compound & space group & theory & ν of the strongest IR band [cm-1] & IR intensity of the most intense mode [km/mol] & sum of infrared (IR) band intensities [km/mol] & highest polar longitudinal optical phonon frequency [cm-1] \\
\hline
Pb2(SeO4)F2 & No. 15 & DFT (r2SCAN) & 791 & 773 & 4615 & 900 \\
Ba5Tm8Zn4O21 & No. 87 & DFT (r2SCAN) & 284 & 5700 & 27028 & 613 \\
CoSb2O6 & P42/mnm & r2SCAN+U and HSE06 & 654 & 1927 & 6373 & 789 \\
Sn2SiS4 & No. 14 & r2SCAN+rVV10 and r2SCAN & 494 & 820 & 3694 & 561 \\